First-principles data

HSE06+D3 run on orthorhombic SO₂ (sulfur dioxide) [Aea2, #41], +2% uniaxial deformation along [010], cell otherwise fixed finished: calculated Eg = 4.59 eV
HSE06 run on tetragonal PtNi₂Ti [P4/mmm, #123] finished: calculated Eg = 0.00 eV
WC run on tetragonal In₄NPAs₂ [P4̄m2, #115] finished: calculated Eg = 0.00 eV
TM run on rhombohedral ZnHg₂BeTe₄ [R3m, #160] finished: calculated Eg = 0.45 eV
r2SCAN+rVV10 run on rhombohedral GeSi₂C₂ [R3m, #160], in the SnSi₂C₂ lattice finished: calculated Eg = 0.00 eV
HSE12s run on Cd2Ge3 [C2/m] finished: calculated Eg = 0.00 eV
DD-r2SCANH run on CH3Cl [P21/c], at 4 GPa finished: calculated Eg = 8.81 eV
HSE06 run on Ga2ScAl3N4P2 [Cm] finished: calculated Eg = 0.80 eV
TASK run on trigonal Mg₆SeS₂Te₃ [P31m, #157], +0.5% (0001) biaxial strain finished: calculated Eg = 3.84 eV
rVV10 run on orthorhombic PaRbF₆ [Cmme, #67], pressurized to 2.5 GPa finished: calculated Eg = 3.88 eV
HSE06 run on cubic CoTaGe [P4̄3m, #215] finished: calculated Eg = 0.00 eV
GGA-PBEsol run on rhombohedral TiHf₃O₈ [R3̄m, #166], pressurized to 12 GPa finished: calculated Eg = 2.02 eV
GGA-PBEsol run on monoclinic HfSi₃O₈ [C2/m, #12] finished: calculated Eg = 3.39 eV
GGA-PBEsol run on trigonal Ga₆P₃AsSb₂ [P3m1, #156] finished: calculated Eg = 0.00 eV
r2SCAN+D3(BJ) run on monoclinic Mo₃S₂Se₄ [Cm, #8], ε_biax = +2.25% in the (001) plane, all other strains zero finished: calculated Eg = 0.93 eV
GW (G₀W₀@PBEsol) run on monoclinic HgCd₂PbSe₄ [C2, #5] finished: calculated Eg = 1.46 eV
r²SCAN run on orthorhombic AlPd₃ [Cmmm, #65], in the Ni₃Al lattice finished: calculated Eg = 0.00 eV
HSE06 run on ZnZrN2 [I41/amd] finished: calculated Eg = 1.73 eV
HSE12 run on GaV₂C MAX phase, +1% (0001) biaxial strain finished: calculated Eg = 0.00 eV
DD-r2SCANH run on orthorhombic Al₂BAs₃ [Imm2, #44], shear strain of +1.5% between the [001] and [100] directions finished: calculated Eg = 1.46 eV
revTPSS run on tetragonal NbW₂Ge₂ [P4/mbm, #127] finished: calculated Eg = 0.00 eV
PBEsol+D3 run on triclinic C₂₆H₁₂Te₈ [P1̄, #2] finished: calculated Eg = 1.26 eV
r²SCAN run on monoclinic Ni₃Sb₄ [C2/m, #12], pressurized to 7.5 GPa finished: calculated Eg = 0.00 eV
WC run on tetragonal Tl₂PBi [I4̄2d, #122] finished: calculated Eg = 0.00 eV